[ωB97X-D3(BJ)] gaseous InCl2(OMe)⁻, doublet, anion of: dichloro(methoxo)indium: zero-point vibrational energy = 1.157 eV, lowest harmonic vibrational frequency = 42 cm⁻¹, highest ν_harm = 3004 cm⁻¹
[r2SCAN + Boltzmann transport with electron-phonon scattering] AuCu3-type Pd3Sc (remark: this method missed its lab check): resistivity due to electron-phonon scattering at 295 K = 11.1 μΩ-cm, λ_mfp at 295 K, from ρλ/ρe-ph = 10.8 nm
[r2SCAN ΔSCF] silicon (Si), interstitial H atom neighboring a substitutional N atom, charge 0, atom: Si with 1 H at 1.47 Å and 3 Si at 2.32 to 2.33 Å, 1.5 Å from the defect (remark: such values missed their lab check; one k-point can split like atoms by about 0.3 eV; the frozen core may make Si's shifts 10 to 20% too large; r2SCAN's shift here is over 100% off that measured for like bonds): initial-state Si 2p binding-energy shift with respect to the pristine crystal = -0.49 eV, final-state relaxation contribution to the Si 2p BE shift from the perfect-lattice value = 0.18 eV
[PBEsol ΔSCF on r2SCAN+rVV10 geometries] Si0.5Ge0.5(100)-(2×1), with one H on each dimer atom, surface Si atom (bonded to H and 2 Ge, and to O of the adsorbate; 0.3 Å above the adsorbate-free surface's top heavy atom) beside reacted N2O (split into N2 (with no bond to the surface) and O (on Si)), coverage 0.82 per nm² (remark: one random arrangement of the alloy; other products may be lower): binding energy Eb of the silicon 2p3/2 level with respect to the vacuum level of the surface without adsorbates (calibrated to one measured line) = 105.03 eV, Si 2p3/2 chemical shift referenced to the substrate's own Si 2p3/2 line = 0.95 eV